DFT results

According to r²SCAN+rVV10, AgSi₃As₅ in P2₁/c has a density of 4.67 g/cm³, an energy above competing phases of 59 meV/atom, a cohesive energy of 3.69 eV/atom and a states at Fermi level of 0.10 per eV per atom.
At the PBEsol+DMFT at 600 K level, manganese tetraborate in Cmcm (double counting: following, bands: pbesol, kelvin: 600) shows a magnetic ions' share of the states at the poorer edge of the gap by DMFT, taken as 0 if there is no gap or a wide band sets it of 75 %.
According to r²SCAN, Cu2AuGe in P4/mmm has a volume of 14.4 Å³/atom.
According to r²SCAN, Cd₈Os₃Nb₅O₂₈ in R-3m has a largest atomic moment of 1.16 μB, a magnetisation of 0.00 T and a lead of parallel spins over the best other order of -129.5 meV per magnetic atom.
According to r²SCAN, MgBeO₂ in P4₁2₁2 has a net magnetic moment of 0.00 μB/atom.
At the r²SCAN level, NiAu₄ in R-3m shows a formation energy of 0.07 eV/atom.
At the r²SCAN level, ScMgAg in P-62m shows a density of 4.73 g/cm³, a cohesive energy of 3.05 eV/atom and a states at Fermi level of 0.835 per eV per atom.
At the the RPA on formation and cohesion (on r²SCAN's orbitals) level, SrMn2P2 in I4/mmm (remark: from α-Mn) shows a formation energy by the RPA of -0.93 eV per atom.